Calculated properties

- galena (PbS) (Fm-3m), Ru on Pb's site: G0W0@r2SCAN + r2SCAN+rVV10 relaxation energies (remark: spin-orbit coupling matters here, and is left out; less sure for a partly filled d or f shell; not converged with the cell's size; not checked against measurements) transition level above valence band (+1/0) 0.80 eV
- B4 zinc monoxide, substitutional C impurity at the O site, μ_tot(q = +6) = 0 μB, μ_tot(q = +5) = 1 μB, q = +6 in a metastable atomic configuration: r2SCAN (remark: one charge is never the lowest (negative U); an unsure charge correction; one charge would lose its carrier to a band; this method missed its lab check) transition level above valence band (+6/+5) -0.09 eV, transition level below conduction band (+6/+5) 1.35 eV
- Si2CN4 (Aea2), Nb on Si's site: G0W0@r2SCAN + r2SCAN relaxation energies (remark: less sure for a partly filled d or f shell; the host's gap may be too narrow; not converged with the cell's size; not checked against measurements) transition level above valence band (+1/0) 3.23 eV
- HfZrO4 (Cmmm), interstitial Mn: HSE06 (remark: a lower state may be missing; less sure for a partly filled d or f shell; a charge may not be stable; the host's gap may be too narrow; this method missed its lab check) transition level above valence band (0/-3) 5.07 eV, transition level below conduction band (0/-3) 0.29 eV
- monoclinic zirconium(IV) oxide, substitutional F impurity at the O site neighboring a substitutional Y impurity at the Zr site, ground-state configuration in each charge state: HSE06 (remark: not checked against measurements) transition level above valence band (+1/0) 0.30 eV, pressure coefficient of the transition level's height above the valence band (+1/0) -1 meV/GPa, pressure coefficient of the transition level's depth below the conduction band (+1/0) -2 meV/GPa
- zinc-blende gallium monophosphide (F4̄3m, no. 216), substitutional O impurity at the P site neighboring a substitutional Zn impurity at the Ga site, ground-state configuration in each charge state: HSE06 (remark: the pair may not be bound; not checked against measurements) transition level above valence band (0/-2) 1.97 eV, pressure coefficient of the transition level's height above the valence band (0/-2) -6 meV/GPa, pressure coefficient of the transition level's depth below the conduction band (0/-2) -14 meV/GPa
- Al₈SbAs₇ (F4̄3m, no. 216), substitutional Ti impurity at the Al site, ordered alloy, 16e site, CN = 4 (As), mean bond 2.48 Å: DD-RSH-CAM (remark: less sure for a partly filled d or f shell; a charge may not be stable; this method missed its lab check) transition level above valence band (+1/0) 0.10 eV, transition level below conduction band (+1/0) 1.69 eV
- Mo atom inserted into amorphous Hf₂Si₂O₅N₂, average of the lowest-energy sites of the cells: r2SCAN+rVV10 on r2SCAN geometries (remark: not checked against measurements; a learned potential made the glass) transition level above valence band (+5/+4) 0.17 eV, transition level above valence band (+4/+3) 0.55 eV, transition level above valence band (+3/+2) 1.49 eV, transition level above valence band (+2/0) 2.24 eV
- beta-trisilicon tetranitride, Si antisite on the N site neighboring interstitial H, N site with Si coordination number 3 and average bond distance 1.74 Å, supercell moment 0 μB for charge +2, 1 μB for charge +1, metastable atomic arrangement for charge +2: r2SCAN (remark: one charge is never the lowest (negative U); the pair isn't bound at some charges; this method missed its lab check) transition level above valence band (+2/+1) 0.82 eV, transition level below conduction band (+2/+1) 4.16 eV
- orthorhombic Sb2Se3 (Pnma), interstitial B: r2SCAN+rVV10 with HSE06 band edges (remark: a lower state may be missing) transition level above valence band (+3/+1) 0.52 eV, transition level below conduction band (+3/+1) 0.90 eV, transition level above valence band (+1/-1) 1.20 eV, transition level below conduction band (+1/-1) 0.22 eV
- MgZnSe2 (P-4m2), Ru on Zn's site, an ordered alloy: G0W0@r2SCAN + r2SCAN+rVV10 relaxation energies (remark: less sure for a partly filled d or f shell; the host's gap may be too narrow; not converged with the cell's size; not checked against measurements) transition level above valence band (+2/+1) 0.86 eV
- α-aluminum(III) oxide (R3̄c, no. 167), substitutional C impurity at the O site neighboring a missing O atom, μ_tot(q = +2) = 0 μB, μ_tot(q = +1) = 1 μB, q = +1 in a metastable atomic configuration: HISS (remark: it has rearranged away from the named sites; this method missed its lab check) transition level above valence band (+2/+1) 3.81 eV, transition level below conduction band (+2/+1) 5.63 eV
- hafnium(IV) silicate (HfSiO₄) (I4₁/amd, no. 141), substitutional Ni impurity at the Si site: HSE06 (remark: less sure for a partly filled d or f shell; a lower state may be missing; the host's gap may be too narrow; this method missed its lab check) transition level above valence band (-2/-3) 6.81 eV, transition level below conduction band (-2/-3) 0.43 eV
- β-gallium sesquioxide, substitutional Li impurity at the Ga site neighboring a substitutional Si impurity at the Ga site, ground-state configuration in each charge state: HSE06 (remark: not checked against measurements) transition level above valence band (+1/0) 1.12 eV, pressure coefficient of the transition level's height above the valence band (+1/0) -3 meV/GPa, pressure coefficient of the transition level's depth below the conduction band (+1/0) 49 meV/GPa
- MgZn3Se4 (P-43m), Nb on Mg's site, an ordered alloy: r2SCAN with HSE06 band edges (remark: less sure for a partly filled d or f shell; the host's gap may be too narrow) transition level above valence band (+2/+1) 0.72 eV, transition level below conduction band (+2/+1) 1.91 eV, transition level above valence band (+1/0) 2.46 eV, transition level below conduction band (+1/0) 0.17 eV
- bixbyite diindium trioxide, substitutional Rh impurity at the In site, In site with O coordination number 6 and average bond distance 2.18 Å, supercell moment 1 μB for charge +1, 0 μB for charge 0: r2SCAN (remark: this method missed its lab check) transition level above valence band (+1/0) 0.96 eV, transition level below conduction band (+1/0) 0.71 eV
- HfO2 (Pca21), Sc on Hf's site next to interstitial H, in its lowest form at each charge: DD-r2SCAN (remark: not checked against measurements) transition level above valence band (0/-2) 4.71 eV, pressure coefficient of the transition level's height above the valence band (0/-2) 10 meV/GPa, pressure coefficient of the transition level's depth below the conduction band (0/-2) 2 meV/GPa
- quartz (silicon(IV) oxide) (P3₂21, no. 154), substitutional C impurity at the Si site neighboring interstitial Li, ground-state configuration in each charge state: DD-r2SCAN (remark: not checked against measurements) transition level above valence band (0/-1) 7.73 eV, pressure coefficient of the transition level's height above the valence band (0/-1) 143 meV/GPa, pressure coefficient of the transition level's depth below the conduction band (0/-1) -14 meV/GPa
- zinc-blende ZnTe, substitutional C impurity at the Zn site: G0W0@r2SCAN + r2SCAN+rVV10 relaxation energies (remark: spin-orbit coupling matters here, and is left out; not converged with the cell's size; not checked against measurements) transition level above valence band (+1/0) 0.69 eV
- sinoite (disilicon dinitride oxide), substitutional Ti impurity at the Si site, total magnetic moment 1 μB for q = -1 and 2 μB for q = -2: DD-r2SCAN (remark: one charge is never the lowest (negative U)) transition level above valence band (-1/-2) 7.28 eV, transition level below conduction band (-1/-2) 0.77 eV
- wurtzite AlN (P63mc), Cr on Al's site, net spin 3 μB at charge 0 and 4 μB at charge -1: HISS (remark: this method missed its lab check) transition level above valence band (0/-1) 3.86 eV, transition level below conduction band (0/-1) 2.76 eV
- Ru atom inserted into amorphous GeO₂, average of the lowest-energy sites of the cells: DD-PBE0 on r2SCAN geometries (remark: not checked against measurements; a learned potential made the glass) transition level above valence band (+3/+2) 2.43 eV, transition level above valence band (+2/+1) 4.50 eV, transition level above valence band (+1/0) 5.25 eV, transition level above valence band (0/-1) 5.43 eV
- gallium aluminum phosphide (Ga₃AlP₄) (P4̄3m, no. 215), substitutional C impurity at the Al site, chemically ordered alloy: HSE06 (remark: this method missed its lab check) transition level above valence band (+1/-1) 1.56 eV, transition level below conduction band (+1/-1) 0.73 eV
- indium aluminum nitride (InAl₇N₈) (Cm, no. 8), interstitial Pd, chemically ordered alloy: DD-RSH-CAM (remark: a lower state may be missing; less sure for a partly filled d or f shell; a charge may not be stable; this method missed its lab check) transition level above valence band (+4/+3) 0.12 eV, transition level below conduction band (+4/+3) 5.09 eV